crystal & space group & theory & remark & formation energy [eV per atom] \\
\hline
tetragonal Co2AgPd2Si5 (cobalt silver palladium silicide) & P4mm, tetragonal & LDA & doubtful: it includes the strain energy of another functional's geometry & -0.3 \\
trigonal Ga4TeSe3 & P3m1, trigonal & SevenNet-0+D3(BJ) (machine-learned potential) & - & -0.5 \\